First-principles data

GFN1-xTB (tight binding) gives SnSi₅ (#156) a lowest zone-centre optic mode frequency (negative when imaginary) of 51.62 cm-1.